{"compound": "Sn2Ge5Se3Te4", "space_group": "P1", "system": "neutral Te-on-Sn antisite (next to 1 Se and 5 Te), 28-atom cell, from the pure elements", "method": "DFT-PBEsol", "remark": "doubtful", "ΔE_f [eV]": 0.9}
{"compound": "InAl₃P₂Sb₂(112̄0) surface", "space_group": "No. 156", "system": "thickness t = 6.3 Å", "method": "DFT-HSE06", "surface energy [J/m2]": 0.6}
{"compound": "La₃YZn₃Ga", "space_group": "No. 160", "method": "DFT-r2SCAN", "atomic volume [Å³/atom]": 26}
{"compound": "In₆GaTe₄Se₃", "space_group": "No. 8", "method": "DFT-HSE06", "mean density of states in a window of roughly ±0.4 eV centred on E_F [states/eV per atom]": 0.335}
{"compound": "Cd2MnNbO6", "space_group": "C2", "method": "DFT-r2SCAN", "remark": "not the ground state; doubtful", "hole effective mass m_h* harmonically averaged over directions [m0]": 1.338}
{"compound": "Mg₂YBiO₆", "space_group": "No. 146", "system": "V(O)⁰ (site 2 of 2), 40-atom simulation cell, with respect to the elemental phases", "method": "optB86b-vdW", "remark": "doubtful: it includes the strain energy of another functional's geometry", "ΔE_f [eV]": 3.3}
{"compound": "NiCu₅Al₂", "space_group": "No. 123", "system": "Ni(Cu)⁰ (next to 4 Al and 8 Cu), 32-atom simulation cell, with respect to the elemental phases", "method": "PET-OMat-S (machine-learned potential)", "ΔE_f [eV]": -0.3}
{"compound": "MoRu₃Al₂(101) surface", "space_group": "No. 123", "system": "thickness t = 8.5 Å", "method": "vdW-DF3-opt2", "remark": "doubtful: it includes the strain energy of another functional's geometry", "surface energy [J/m2]": 3.1}
{"compound": "Ti₂Cl₃Br₃", "space_group": "No. 189", "system": "V(Ti)⁰, cell size N_atoms = 24", "method": "optB88-vdW", "computed HOMO-LUMO energy gap ΔE_HL [eV]": 0.733}
{"compound": "Ta₂W₂SSe₇", "space_group": "No. 156", "system": "V(Ta)⁰ (site 2 of 2), cell size N_atoms = 48", "method": "optB88-vdW", "mean density of states in a window of roughly ±0.4 eV centred on E_F [states/eV per atom]": 0.324}
{"compound": "Ag4Sn3Se8", "space_group": "R-3m", "system": "neutral Ag-on-Sn antisite, 30-atom cell", "method": "DFT-PBEsol", "mean density of states in a window of roughly ±0.4 eV centred on E_F [states/eV per atom]": 0.331}
{"compound": "V4AuAlC2", "space_group": "P-6m2", "method": "MGGAC", "mean density of states in a window of roughly ±0.4 eV centred on E_F [states/eV per atom]": 0.557}
{"compound": "CsAlCl₄(100) surface", "space_group": "No. 62", "system": "thickness t = 11.6 Å", "method": "DFT-PBEsol", "electron affinity χ [eV]": 1.8}
{"compound": "VMo3", "space_group": "Immm", "method": "PET-MAD-S 1.6 (machine-learned potential)", "incompressibility [GPa]": 186}
{"compound": "Na₃LiWO₅(010) surface", "space_group": "No. 2", "system": "thickness t = 11.4 Å", "method": "DFT-PBEsol", "E_vac − E_VBM [eV]": 4.4}
{"compound": "Ge₂N₂O", "space_group": "No. 8", "system": "Ta(Ge), 1 out of 12", "method": "LAK", "remark": "doubtful: it includes the strain energy of another functional's geometry", "energy of substitution [eV]": -1.2}